Simulation summary

1. Cl6 Mg2 Pb1 (P-31m, trigonal): r²SCAN (remark: without LO-TO splitting) highest Γ-point phonon frequency 285 cm^-1